Simulation summary

crystal  system  functional  remark  result
SiOCH, modeled as methylated amorphous SiO$_{2}$ with 2.8 Si-CH$_{3}$ and 1.4 OH per nm²  reaction O-H* + Hf(MeCp)2Me(OMe) → O-Hf(MeCp)2Me* + MeOH (Hf(MeCp)2Me(OMe) = methoxo(methyl)bis(methylcyclopentadienyl)hafnium), in-plane cell area 1.45 nm²  rev-vdW-DF2//r²SCAN+rVV10  r2SCAN+rVV10 missed its lab check on barriers; one patch of a glass that a learned potential made; the slab may have a lower form  activation barrier relative to the adsorbed state 0.55 eV; transition-state energy relative to the separated reactants -0.45 eV
H-terminated Si(111) (one H per surface Si atom)  etch step (*Si)SiBr3 + H2O(g) → *SiH + SiBr3(OH)(g) (H2O breaking the last Si-Si back bond), A$_{cell}$ = 1.15 nm²  RPBE//r²SCAN+rVV10  r2SCAN+rVV10 missed its lab check on barriers  E$_{a}$ (from the adsorbed state) 1.72 eV; transition-state energy relative to the separated reactants 1.79 eV; reverse barrier from the adsorbed products 2.71 eV; overall activation barrier including desorption (largest uphill energy difference from any state to a later one) 1.79 eV